formula & space group & case & theory & remark & result \\
\hline
VNbSe₄ & Pm, monoclinic & on the lattice of NbMoSe4 & vdW-DF & - & magnetic moment 0.3 μB per atom \\
InBr & Cmcm, orthorhombic & -4.5% biaxial strain in the (010) plane & r2SCAN & without LO-TO splitting & highest-frequency Γ mode without LO–TO splitting 84 1/cm \\